Calculated properties

Calculations on thermal ALD of ZrAl$_{3}$ from ZrF$_{4}$ first and Al(C$_{2}$H$_{5}$)$_{3}$ second, on an Al-terminated ZrAl$_{3}$(110) surface with the D023 structure (doses: 10 Pa for 2 s then 100 Pa for 10 s, with 5 s purges) with a mean-field microkinetic model on RPBE//rev-vdW-DF2 (worse than guessing on published processes) (remark: this model missed its lab check; no growth of ZrAl3, with solid ZrC favoured; that may be false, as this functional puts deposition too far uphill) yield a net Al growth per cycle (200 °C) of 0.022 atoms/nm² and a net Zr growth per cycle (200 °C) of 0.0075 atoms/nm².
Calculations on thermal ALD of NiAl on Al/Ni-terminated NiAl(110) from Ni(dmap)2, then Al(C2H5)3 (doses: 10 Pa for 2 s then 100 Pa for 10 s, with 5 s purges, dmap: 1-dimethylamino-2-propoxide) with a mean-field microkinetic model on optB88-vdW//rev-vdW-DF2 (worse than guessing on published processes) (remark: this model missed its lab check; growth from the precursor alone may be false; the model has no sink for the precursor's carbon, so any that stays limits growth; self-limited growth, off the film's composition, with solid C favoured) yield a net Al growth per cycle (100 °C) of 0.00 atoms/nm² and a net Ni growth per cycle (100 °C) of 0.38 atoms/nm².